First-principles data

With HSEsol, we obtain for ZrScTi2V2Ru2 (No. 115) a computed E_gap of 0.0 eV.

Calculations on Ga7AlS8 (No. 156) (-1% biaxial strain in the (0001) plane) with rVV10 yield a computed E_gap of 1.4 eV.

With hybrid DFT (HSE06), we obtain for AgLi2IrH6 (No. 164) a computed E_gap of 3.1 eV.

With HSE12s, we obtain for Cs3TaSe3Te (No. 36) a computed E_gap of 2.8 eV.

Calculations on Ga2Se2Te (I41md) with r2SCANh yield a computed E_gap of 2.7 eV.

Calculations on CrInO4 (No. 164) (on the lattice of MoInO4) with hybrid DFT (HSE06) yield a computed E_gap of 3.9 eV.

Calculations on In2GaN3 (P-4m2) with MS2 yield a computed E_gap of 0.0 eV.

Calculations on HfTa2Fe3 (No. 123) with TPSS yield a computed E_gap of 0.0 eV.

With hybrid DFT (HSE06), we obtain for Hf4BC3 (No. 221) a computed E_gap of 0.0 eV.

Calculations on Pd2Rh2Cu (Cmcm) (on the lattice of Ni2Pd2Cu) with HSEsol yield a computed E_gap of 0.0 eV.

Calculations on Cd2Zn4S5Te (P3) with evGW0@r2SCAN yield a computed E_gap of 3.0 eV.

Calculations on Rh2NiPtAl4 (Amm2) (at 10 GPa) with r2SCAN+SOC yield a computed E_gap of 0.0 eV.

With revM06, we obtain for Mg2Cd2TeSe3 (Cm) a computed E_gap of 3.6 eV.

Calculations on CdSnO2 (No. 31) with HSE06@PBE yield a computed E_gap of 1.4 eV.

With DFT (PBEsol), we obtain for VO (I-4m2) a computed E_gap of 0.0 eV.

With DFT (r2SCAN), we obtain for Ta8Ru (No. 139) (-3% biaxial strain in the (100) plane) a computed E_gap of 0.0 eV.